{"formula": "Hf3TiSi2Ge2", "sg": "Fmmm", "xc": "DFT (PBE)", "remark": "doubtful: the cell and its end members may not have kept one structure", "formation energy referenced to the Pmmm phases of Ti2SiGe and Hf2SiGe [meV per atom]": 13.98}
{"formula": "MnWSi2", "sg": "Amm2", "case": "(010) slab, 7.5 Å thick", "xc": "DFT (PBEsol)", "remark": "doubtful", "near-Fermi-level density of states (DOS, window half-width ≈ 0.2 eV) [states/eV per atom]": 1.105}
{"formula": "MnNiP", "sg": "Pnma", "xc": "DFT (PBE)", "unit-cell edge length a [Å]": 5.870, "cell length b [Å]": 3.438, "c-axis lattice parameter [Å]": 6.762, "ρ [g cm⁻³]": 7.039, "average nearest-neighbor distance [Å]": 2.241, "closest atom–atom distance [Å]": 2.182}
{"formula": "GaAlAs2", "case": "(11-20) film, about 8 Å thick ({110} on the underlying cubic axes), with Sb for the outermost As", "xc": "HSE06@PBE", "calculated lowest direct band-gap energy E_dir [eV]": 1.522}
{"formula": "ordered In0.75Al0.25N", "sg": "R3m", "case": "O(N) (site 1 of 4), 1 in every 16 substituted", "xc": "DFT (PBEsol)", "unit-cell edge length a [Å]": 3.414, "c-axis lattice parameter [Å]": 33.83, "mean dopant–neighbour distance over the 4 closest atoms [Å]": 2.185, "volumetric strain based on volume per atom [%]": 0.647}
{"formula": "TaRu2Al", "sg": "P4/mmm", "xc": "PET-OMAD-S (machine-learned potential)", "bulk modulus B [GPa]": 233}
{"formula": "ordered In0.75Al0.25P", "sg": "P-42m", "case": "Cd(Al), -2.4% biaxial strain in the (001) plane, 1/4 doping", "xc": "r2SCAN+rVV10", "remark": "doubtful", "substitution energy E_sub [eV]": 1.9}
{"formula": "Lu", "sg": "P63/mmc", "case": "(11-20) surface, 5.3 Å film", "xc": "SevenNet-l3i5 (machine-learned potential)", "surface energy σ [J m⁻²]": 0.8}